First-principles data

Ba₃Fe₂RhO₉ [#164] | r2SCAN+U and HSE06 | static dielectric constant: 50.0
PbAs₂O₆ [#162] | DFT (r2SCAN) | static dielectric constant: 18.5
Ni₅O₈ [#166] | r2SCAN+U and HSE06 | static dielectric constant: 10.6
Y₆CoBr₁₀ [#2] | r2SCAN+rVV10 and HSE06 | static dielectric constant: 8.4
Hg₂As₃Br [#15] | r2SCAN and r2SCAN+rVV10 | static dielectric constant: 19.4
BeS [P63mc] | DFT (r2SCAN) | static dielectric constant: 7.1
Mg₃Ta₆O₁₁ [#164] | DFT (r2SCAN) | static dielectric constant: 11.9
SrSc2Te4 [Pnma] | r2SCAN and r2SCAN+rVV10 | static dielectric constant: 18.8
CdZnTeSe [I212121] | r2SCAN and r2SCAN+rVV10 | static dielectric constant: 10.3
lead tetrafluoride [#139] | r2SCAN and r2SCAN+rVV10 | static dielectric constant: 10.4
BeSeO₃·H₂O [#19] | DFT (r2SCAN) | static dielectric constant: 5.5
SrPdRhO₆ [#149] | r2SCAN and HSE06 | static dielectric constant: 19.1
NaCdAsO₄ [#62] | DFT (r2SCAN) | static dielectric constant: 7.0
dicalcium plumbide [#62] | DFT (r2SCAN) | static dielectric constant: 25.6
SrAl₂TeO₆ [#15] | DFT (r2SCAN) | static dielectric constant: 8.3
YInWO6 [P42nm] | DFT (r2SCAN) | static dielectric constant: 27.1
CuGaI₄ [#82] | r2SCAN and r2SCAN+rVV10 | static dielectric constant: 6.2
LiPb₂B₅O₁₀ [#11] | DFT (r2SCAN) | static dielectric constant: 23.1
Mn₂VO₅ [#15] | r2SCAN+U and HSE06 | static dielectric constant: 15.0
C₅H₄O₄ [#63] | r2SCAN and r2SCAN+rVV10 | static dielectric constant: 3.2
Mg₂SbO₂(AsO₄) [#63] | DFT (r2SCAN) | static dielectric constant: 13.7
EuAu3(CN)6·3H2O [P63/mcm] | PBEsol+U | static dielectric constant: 6.8
Er(OH)2Cl [P21/m] | r2SCAN and r2SCAN+rVV10 | static dielectric constant: 9.3
AgGa₅Se₄S₄ [#111] | DFT (r2SCAN) | static dielectric constant: 9.6